Q: What does B3LYP-D4/C-PCM with no outer waters give for [Cd(C3H4N2)(H2O)5]2+ in water (octahedral, singlet, ligand bound by 1 ring N, protonated at ring N; ligand, in any protonation state: pyrazole)?
A: The bond distance from Cd to the endocyclic N atom of the ligand is 2.259 Å, the min. Cd–water bond length is 2.335 Å and the d_max(Cd–OH2) is 2.406 Å.